First-principles data

formula	space group	case	functional	remark	result
amorphous In-Zn oxide (In:Zn = 1:5)	-	O atom (of a hydroxyl; neighbours Zn at 2.07 Å (which has 4 O), Zn at 2.08 Å (4 O), In at 2.30 Å (5 O); H at 0.973 Å; 0.97 Å from the defect) at an O vacancy holding two H (charge +2; as one H on metal and a hydroxyl; the missing O was bonded to 3 In; nearest metals In at 2.1 Å, In at 2.2 Å, In at 2.9 Å, Zn at 3.5 Å and In at 3.6 Å)	LAK on r2SCAN geometries	such values missed their lab check; a learned potential made the glass	¹⁷O C_Q -5.66 MHz; ηQ 0.34
MoOBr(a) → MoBr(a) + O(a) on the Mo(321) facet	-	-	harmonic transition-state theory on rev-vdW-DF2	this method missed its lab check on barriers; the barrier may be far too high, as the path may not begin at the reactant's lowest pose	log10(kf/s⁻¹) at 200 °C 6.0; log10(kf/s⁻¹) at 300 °C 7.2; log10(kf/s⁻¹) at 400 °C 8.1; 300 °C reverse rate constant per site at unit coverages, log10(k/s⁻¹) 5.9
ferroelectric LN	R3c	C_Nb center, with the pure elements as reservoirs	r2SCAN with HSE06 band edges	not checked against measurements	E_form (EF at midgap) 7.12 eV; most stable charge state with the Fermi level at midgap -1 e
diffusion of the Si vacancy along the coincidence interface of tetragonal MoSi2(110) with Ti(0001)	-	matched at 4:9 surface cells, rotated by 0.1°, Ti strained by 2.8% and 2.5%	RPBE	the same calculation in r2SCAN missed its lab check; an idealized interface	Em along [-111] 1.99 eV; Em in the plane, perpendicular to [-111] 1.99 eV; lowest activation energy for migration along the boundary minus that in the bulk 1.46 eV; migration barrier in the easiest direction minus the bulk's, plus the segregation energy -0.16 eV